Task: estimate the DFT (r2SCAN) result for ThFe2B2 in P6222.
Answer: theoretical band gap 0.00 eV

Q: What does DFT (r2SCAN) give for triclinic WSc3N5 in P-1, #2?
A: The theoretical band gap is 1.05 eV.

Task: estimate the DD-r²SCANH result for cubic AlN in Pa-3, #205.
Answer: theoretical band gap 4.24 eV
Experiment gives AlN (wurtzite, P63mc) a band gap of 6.2 eV (298 K).

Task: estimate the HSEsol result for cubic RhAgCs2Cl6 in Fm-3m, #225.
Answer: theoretical band gap 2.21 eV

Q: What does DFT (r2SCAN) give for rhombohedral Mg6As in R-3, #148?
A: The theoretical band gap is 0.00 eV.

Q: What does DFT (r2SCAN) give for monoclinic Al2Mg2O5 in C2/m, #12?
A: The theoretical band gap is 5.59 eV.

Q: What does DFT (r2SCAN) give for K3CoTa4Si2O17 in C2/m?
A: The theoretical band gap is 1.89 eV.

Task: estimate the r²SCAN+rVV10 result for In2Sn2S5 in C2/m.
Answer: theoretical band gap 0.78 eV

Task: estimate the DD-RSH-CAM with spin-orbit coupling result for monoclinic Be2ZnSi3N6 in C2, #5.
Answer: theoretical band gap 5.62 eV

Q: What does DFT (r2SCAN) give for rhombohedral Al2C in R-3m, #166?
A: The theoretical band gap is 0.00 eV.

Q: What does r²SCAN+rVV10 give for tetragonal Bi5In2Ni3 in I4/mmm, #139?
A: The theoretical band gap is 0.00 eV.

Q: What does DFT (r2SCAN) give for tetragonal MnCuRbSe2 in I-4m2, #119?
A: The theoretical band gap is 1.85 eV.